First-principles data

orthorhombic HfTi2Ga4 (space group Immm); r²SCAN; cell volume per atom: 16.4 Å³/atom
hexagonal Cu6InSn (space group P-6m2), +0.75% isotropic strain within the (0001) plane; r²SCAN; density of states N(E) averaged over approximately EF ± 0.2 eV: 0.297 states/eV per atom; ΔE vs. the undeformed cell: 0.703 meV/atom; mean in-plane stress (negative in compression): 1.314 GPa
orthorhombic ordered Co2VSi1.5Ge0.5 (space group Amm2); LDA; total magnetic moment per atom: 0.00 μ_B/atom
PuRh3 (space group Pm-3m); GGA-PBEsol; lowest optical phonon frequency at Γ (imaginary shown as negative): 96.35 cm-1
Cr2TaMoC4 (space group P2/m); r²SCAN; total magnetic moment per atom: 0.50 μ_B/atom
TaMo2S5Te (space group P3m1); rev-vdW-DF2; calculated density: 6.328 g/cc; mean nearest-neighbour distance: 2.471 Å; unit-cell parameter a: 3.282 Å; c-axis lattice parameter: 18.58 Å; Ta-site bond length averaged over the 6 nearest neighbours: 2.466 Å
cinnabar CdTe (space group P3_121), +2.4% shear, axes [11-20] and [0001]; GGA-PBEsol; E_onset (α = 10 μm⁻¹): 2.078 eV; optical reflectance for 589 nm light: 43.20 %; index of refraction at 589 nm: 4.774; extinction coefficient at 589 nm: 0.530; index of refraction at 193 nm: 1.081; extinction coefficient at 193 nm: 1.966 [experimental value: unstrained CdTe (F-43m): refractive index 2.67 (at 2000 nm)]
Zr3S4Te2 (space group P3m1); r2SCAN+D3(BJ); density of states N(E) averaged over approximately EF ± 0.2 eV: 0.206 states/eV per atom
monoclinic Sn2GeS3 (space group C2/c); r²SCAN; calculated density: 4.851 g/cc; mean nearest-neighbour distance: 2.677 Å; unit-cell parameter a: 7.077 Å; lattice constant b: 11.96 Å; c-axis lattice parameter: 6.933 Å; angle between the a and c axes of the conventional cell: 108.5 deg
beta-tridymite SiO2 (space group P63/mmc), +2.25% shear strain between [11-20] and [0001]; SevenNet-l3i5 (machine-learned potential); ΔE vs. the undeformed cell: 1.239 meV/atom; τ: 1.022 GPa
Nb5CrN6 (space group C2/m); GGA-PBEsol (remark: not the ground state); Nb-site bond length averaged over the 6 nearest neighbours: 2.193 Å
trigonal RuGe4 (space group P3_121); r²SCAN; calculated density: 7.472 g/cc; mean nearest-neighbour distance: 2.519 Å; unit-cell parameter a: 6.177 Å; c-axis lattice parameter: 7.901 Å; Ru-site bond length averaged over the 8 nearest neighbours: 2.534 Å